Calculated properties

Compound & Space group & System & Method & Result \\
\hline
modified spinel Mg2SiO4 & - & (001) face, half a layer of Mg2O8 termination above Mg & r²SCAN & change in distance of the outermost Mg atoms from the slab midplane on relaxation -0.21 Å \\
Sc2MoO6 & P42/mnm & (110) face, O termination above 2 O & r²SCAN & change in distance of the outermost O atoms from the slab midplane on relaxation -0.13 Å \\
LaScRh2Ga2 & P-3m1 & (01-12) surface, ending in Rh over Ga & r²SCAN & change in distance of the outermost Rh atoms from the slab midplane on relaxation -1.47 Å \\
La2Ru2Ga3 & P-1 & (001) face, Ga termination above La & r²SCAN & change in distance of the outermost Ga atoms from the slab midplane on relaxation -0.29 Å \\